crystal  symmetry  case  method  result  experiment
In₂NSb  No. 160  -  r2SCAN  volume 24.1 Å³ per atom  -
ZnSe  -  under biaxial strain of -0.75% in the (001) plane  r2SCAN+D3(BJ)  hole mass (harmonic mean over directions) 0.282 m_e; energy relative to the unstrained cell 0.656 meV/atom; mean in-plane stress, positive in tension -0.653 GPa  unstrained ZnSe (F-43m): hole mass = 0.6 m_e (density-of-states)